* scandium aluminum indium nitride ScAl2InN4 (R-3m, #166): DFT-PBEsol formation energy referenced to the R-3m phases of Sc3InN4 and Al3InN4 26.51 meV/atom